Computed values

gallium zinc oxide (amorphous, 2 Ga per 1 Zn), O atom (bonded to 3 Ga; 2.75 Å from the defect) at an O vacancy (charge +2; the missing O was bonded to 2 Ga and 1 Zn; nearest metals Ga at 2.3 Å, Ga at 2.5 Å, Ga at 2.6 Å, Zn at 3.1 Å and Ga at 3.4 Å) / r2SCAN (remark: such values missed their lab check; a learned potential made the glass) / NQCC C_Q for ¹⁷O 5.86 MHz / asymmetry parameter of the nuclear quadrupole interaction 0.33
α-cristobalite SiO2(101) with a single-silanol density of 4.9 nm⁻², reaction O-Zr(NMe2)3* + N2H4 → O-Zr(NMe2)2(NHNH2)* + HNMe2 (co-reactant's ligand exchange; following O-H* + Zr(NMe2)4 → O-Zr(NMe2)3* + HNMe2; the grafted Zr is bonded to one O and one OH of the surface), 1.63 nm² supercell / RPBE//r2SCAN+rVV10 (remark: r2SCAN+rVV10 missed its lab check on barriers; a barrierless path may exist; other bonds change too; the starting surface has a lower form) / reverse barrier height measured from the adsorbed product state 1.09 eV
Si3N4 with an overlayer of SiO2, Si atom (bonded to 3 O at 1.63 to 1.65 Å and 1 N at 1.71 Å; 0.0 Å from the defect's centre; 1.0 Å into the amorphous Si3N4 from the interface) at a regular Si atom (as a self-trapping site) (charge -2; 1.0 Å into the amorphous Si3N4 from the interface) in a stack / PBEsol ΔSCF on HSE06 geometries (remark: atoms' shifts narrowly missed their lab check; one small model of the interface; a lower structure may be missing; the frozen core made Si's shifts 12% too large in test molecules) / Si 2p core-level shift relative to the same atom in the defect-free structure -1.20 eV / ΔEB^initial(Si 2p) vs. the same atom without the defect -1.15 eV / Si 2p chemical shift due to final-state effects, relative to the same atom in the defect-free system -0.05 eV
rock-salt TaC (space group Fm-3m), B on C's site next to a vacancy of C, in the lowest form on its migration path / RPBE (remark: a rival form or path lies close; not checked against measurements) / minimum principal component of the elastic dipole tensor (positive = expansive) 0.7 eV / intermediate eigenvalue of the elastic dipole tensor (positive for lattice expansion) 0.9 eV / elastic dipole tensor, max. principal value (> 0 for expansion) 0.9 eV
hydroxylated (-111) face of monoclinic-phase HfO2 bearing 2.3 terminal and 2.3 bridging OH groups per square nanometer, surface Hf atom (bonded to 6 O, and to O of the adsorbate; 1.6 Å below the adsorbate-free surface's top heavy atom) beside the adsorbed product of the step O-H* + O-Ga(OH)2* → (O)2Ga(OH)* + H2O (earlier: GaMe3 binds at O-H and loses Me as CH4, then H2O replaces the grafted group's Me with OH, releasing CH4 (twice)), surface coverage 0.76 nm⁻² / HSE06 ΔSCF on r2SCAN+rVV10 geometries (remark: its lab check passed, but had no case like this; the product may have lower forms; less sure for a transition metal in a compound) / Hf 4f7/2 CLS relative to the substrate component 0.31 eV
Al7BN8 (space group Cm), Pd on B's site, an ordered alloy / r2SCAN with HSE06 band edges (remark: a charge may not be stable) / max. stable charge state q 2 e
reaction Ni(CH2CHCH2)(Cp)* → Ni(CH2CHCH)(Cp)* + H* on Ni/Si-terminated NiSi(111) precovered with 5.2 Cl per nm², surface cell area 1.16 nm² / RPBE//rev-vdW-DF2 (remark: the layer rearranges into a higher form than its reference, and a lower one may exist; the search may have missed a lower arrangement of the layer; the barrier may be too low, as DFT didn't follow the whole path; the reactant is unbound in this method, so this means little) / forward activation barrier from the adsorbed reactant 1.44 eV
a bilayer of H-WSeTe (Se-W-Te from the bottom) in AbA BcB stacking, sites lettered from the bottom, anions in capitals / optB86b-vdW (remark: not checked against measurements; sensitive to the choice of valence shells) / interlayer gap Δz between the interfacial atomic planes 3.297 Å
H-saturated Si(100)-2×1 (two H per dimer, one on each Si), reaction Si-H* + SiH2(NHtBu)2 → Si-SiH2(NHtBu)* + tBuNH2 (ligand exchange on a hydrogen-ended surface), 1.18 nm² supercell / HSE06-D3(BJ)//r2SCAN+rVV10 (remark: not checked against measurements; a lower path may exist; crowded by its periodic images; the saddle may be that of another motion) / forward barrier from the adsorbed state 1.18 eV / transition state energy ETS referenced to the non-interacting reactants 0.47 eV / barrier for the reverse step from an intermediate 0.84 eV / overall energy barrier including desorption (largest rise from any state to a subsequent one) 1.18 eV
the aqueous cleavage of the Si-O bond of Si(OSiH3)(OH)F-OSiH3 (a cluster model of SiO2) by F⁻ with NH4⁺, 3 further explicit waters, etchant at 1 mol/L, its parts already together, associative path / PBE0-D3(BJ)/SMD//B3LYP-D4 (remark: this method missed its lab check; in ωB97M-V/SMD it lies below a neighboring minimum, so is no barrier from that side) / G(TS1) − G(separated reactants) for Si–F formation at 25 °C 25.5 kJ mol⁻¹ / G(TS2, 2 H transfers) − G(separated reactants) at 25 °C 55.7 kJ mol⁻¹
bare m-ZrO2(001) surface, ordered monolayer of the carboxylic acid C11H5F17O2 (R-COOH → RCOO* + H*, R = 1H,1H,2H,2H-perfluorodecyl, H* on a surface anion), 3.73 molecules per square nanometre, with 1 in the computational cell / r2SCAN+rVV10 on rev-vdW-DF2 geometries (remark: this kind of calculation missed its lab check; such changes were mostly too negative; the surface may rebuild to a lower form; includes a rearrangement of the surface) / Φ_coated − Φ_uncoated (step in E_vac at zero band bending) 0.28 eV
SiH3CH3 adsorbed on Si-terminated PtSi(011) (axes b < a < c) precovered with 15.8 Si per nm², 1.58 nm² cell / r2SCAN+rVV10//rev-vdW-DF2 (remark: the same calculation in rev-vdW-DF2 missed its lab check on clean surfaces; the search may have missed a lower arrangement of the layer) / adsorption energy (negative values indicate binding) -0.34 eV / change in E_ads with respect to the pristine surface (positive = less strongly bound) -0.01 eV